Within derived from DFT (r2SCAN), orthorhombic KAgF4 (potassium silver fluoride) (Cmcm) (start: r²SCAN) is found to have a band gap of the r2SCAN run from which G0W0 starts of 2.49 eV.
Within derived from DFT (r2SCAN), cubic LiNO3 (P4332) is found to have a band gap of the r2SCAN run from which G0W0 starts of 4.40 eV.